Simulation summary

NbFeB4 (niobium iron boride) (space group P6/mmm, hexagonal) | DFT (r2SCAN) | CIE L*: 80 | CIELAB a* (+ red, − green): -1 | CIE 1976 b* coordinate: 2 | chroma C*: 2
La-Mg-Cu compound LaMg2Cu2 (space group C2/m, monoclinic) | DFT (r2SCAN) | real part of the relative permittivity at 633 nm: -9.7 | ε2 at 633 nm: 15
Rb3LiPu2O9 (rubidium lithium plutonium oxide) (space group P-3m1, trigonal) | DFT (r2SCAN) | spacing between the uppermost valence band and the next one of like spin: 0.00 eV
NaHf2VF11 (space group C2/m) | hybrid DFT (HSE06) | highest V on-site moment magnitude within atom-centered spheres: 2.29 μ_B
RbYbInTe3 (rubidium ytterbium indium telluride) (space group Cmcm, orthorhombic) | r2SCAN+rVV10 | magnitude of the In quadrupole coupling constant: 149 MHz | highest-frequency In NQR line: 23.4 MHz
CoV5O12 (space group P1) | r2SCAN+U | conduction-band effective mass at 16° from the a axis: 3.3 m_0 | electron effective mass at 18° from [1−1−1]: 8.5 m_0 | electron effective mass at 17° from [01−1]: 13 m_0
K3RhO3 (potassium rhodium oxide) (space group P-1, triclinic) | DFT (r2SCAN) | hole effective mass mh* at 15° to the [10−1] axis: 38 m_0
Y-Ag-Sn compound Y3Ag4Sn4 (space group Immm, orthorhombic) | DFT (r2SCAN) | E_form: -0.54 eV per atom
Mn-Pd-Au compound MnPd4Au2 (space group P1, triclinic) | DFT (r2SCAN) | E_form: -0.26 eV per atom
FeCu5 (space group C2/m) | DFT (r2SCAN) | single-crystal elastic constant C11: 218 GPa | single-crystal elastic constant C12: 128 GPa | single-crystal elastic constant C13: 134 GPa | single-crystal elastic constant C22: 280 GPa | single-crystal elastic constant C23: 76.6 GPa | single-crystal elastic constant C33: 265 GPa
Mn3OF5 (space group C2/m, monoclinic) | r2SCAN+U | E_form: -2.73 eV per atom
UNiAs2 (uranium nickel arsenide) (space group P4/nmm, tetragonal) | DFT (r2SCAN) | highest spin moment in any atom-centred sphere: 2.18 μ_B
CdZnGeSe4 (space group I-4, tetragonal) | r2SCAN+rVV10 | E_form: -0.56 eV per atom
Au3Sb2 (space group Ibam) | DFT (r2SCAN) | n(Au 5d) per atom summed over filled states: 9.7 | occupied Au 5d band center relative to the Fermi level: -4.81 eV | n(Sb 5s) per atom summed over filled states: 1.8 | occupied Sb 5s band center relative to the Fermi level: -9.43 eV | n(Sb 5p) per atom summed over filled states: 3.4 | occupied Sb 5p band center relative to the Fermi level: -3.62 eV
Sc-Zr-Cr compound ScZrCr4 (space group I-4m2, tetragonal) | DFT (r2SCAN) | ratio of absorption cross-section to particle volume for a small sphere suspended in water at wavelengths of 400 to 700 nm: 13 μm²/μm³ | ratio of absorption cross-section to particle volume for a small sphere suspended in water at wavelengths of 700 to 1350 nm: 5.4 μm²/μm³
Ba-Zn-In-Sn compound BaZn2InSn (space group P4/nmm, tetragonal) | DFT (r2SCAN) | calculated energy band gap: 0.00 eV
SrZnNiF6 (strontium zinc nickel fluoride) (space group P-31c, trigonal) | r2SCAN+U | hole effective mass in the ab plane: 31 m_0
Y5Ga2Ge (yttrium gallium germanide) (space group I4/mcm, tetragonal) | DFT (r2SCAN) | magnitude of the Ge quadrupole coupling constant: 11.5 MHz | highest-frequency Ge NQR line: 1.92 MHz
La3SnAs (lanthanum tin arsenide) (space group Pnma, orthorhombic) | r2SCAN+rVV10 | n(La 5d) per atom summed over filled states: 2.1 | occupied La 5d band center relative to the Fermi level: -1.75 eV | n(La 4f) per atom summed over filled states: 0.1 | occupied La 4f band center relative to the Fermi level: -1.50 eV | n(Sn 5s) per atom summed over filled states: 1.4 | occupied Sn 5s band center relative to the Fermi level: -6.84 eV
Ta-Nb-Pt compound Ta5Nb6Pt (space group Immm, orthorhombic) | DFT (r2SCAN) | resistivity–mean free path product along the worst axis: 9.61 ×10⁻¹⁶ Ω m²
MnScInS4 (manganese scandium indium sulfide) (space group Imma, orthorhombic) | DFT (r2SCAN) | shear elastic modulus: 27.7 GPa | Young modulus: 74.1 GPa | Poisson's coefficient ν: 0.34 | volumetric mass density: 3.73 g/cc | bulk modulus: 76.5 GPa | universal anisotropic index: 0.86
Ba-Ir-Cu compound Ba6IrCu (space group R-3, rhombohedral) | DFT (r2SCAN) | first-neighbor distance r(Ba–Ir): 3.06 Å | first-neighbor distance r(Ba–Cu): 3.30 Å
MgIr4Zn2Ge (space group P4/mmm) | DFT (r2SCAN) | mean imaginary dielectric constant ε₂ due to interband transitions at wavelengths of 800 to 2500 nm: 13
CoTi2Se4 (cobalt titanium selenide) (space group C2/m, monoclinic) | DFT (r2SCAN) | n(Co 3d) per atom summed over filled states: 7.7 | occupied Co 3d band center relative to the Fermi level: -2.11 eV | n(Ti 3d) per atom summed over filled states: 2.8 | occupied Ti 3d band center relative to the Fermi level: -2.97 eV | n(Se 4p) per atom summed over filled states: 4.6 | occupied Se 4p band center relative to the Fermi level: -4.01 eV
C9H10N3O9Sm (space group P-1, triclinic) | r2SCAN+rVV10 | Pugh's ductility index (B/G): 2.51 | longitudinal wave velocity: 3.98 km/s | transverse acoustic velocity: 2.03 km/s | Debye velocity: 2.28 km/s | Debye temperature (ΘD): 314 K | minimum lattice thermal conductivity: 0.96 W/(m K)
Li3Bi2NpSe6 (lithium bismuth neptunium selenide) (space group C2/m, monoclinic) | DFT (r2SCAN) | n(Bi 6s) per atom summed over filled states: 2.0 | Bi 6s-band center vs. VBM (occupied states): -10.67 eV | n(Bi 6p) per atom summed over filled states: 2.2 | n(Np 6d) per atom summed over filled states: 1.9 | n(Np 5f) per atom summed over filled states: 4.2 | Np 5f-band center vs. VBM (occupied states): -0.34 eV
Zr-Co-Ru compound Zr3Co2Ru (space group Cmmm, orthorhombic) | DFT (r2SCAN) | cell volume per atom: 16.8 Å³/atom
K-Mg-Bi compound KMgBi (space group P4/nmm, tetragonal) | r2SCAN+rVV10 | bulk modulus: 24 GPa
BaMgIrSi (barium magnesium iridium silicide) (space group P4/nmm, tetragonal) | DFT (r2SCAN) | first-neighbor distance r(Ir–Si): 2.39 Å | Mg–Mg nearest-neighbor distance: 2.91 Å | first-neighbor distance r(Ba–Si): 3.39 Å
Tl8Po3 (space group C2/m, monoclinic) | r2SCAN+rVV10 | n(Tl 6s) per atom summed over filled states: 1.7 | occupied Tl 6s band center relative to the Fermi level: -5.69 eV | n(Tl 6p) per atom summed over filled states: 1.3 | occupied Tl 6p band center relative to the Fermi level: -3.69 eV | n(Po 6p) per atom summed over filled states: 4.1 | occupied Po 6p band center relative to the Fermi level: -2.11 eV
Mn(SO4)2 (space group C2/m, monoclinic) | r2SCAN with spin–orbit coupling | magnetic anisotropy constant K: 0.14 MJ/m³ | MAE: 0.12 meV per magnetic atom
La-Ni-Ir-Zn compound La2NiIrZn4 (space group Amm2, orthorhombic), 193Ir Mössbauer parameters | DFT (r2SCAN) | Ir isomer shift δ (vs. Ir metal): 1.26 mm/s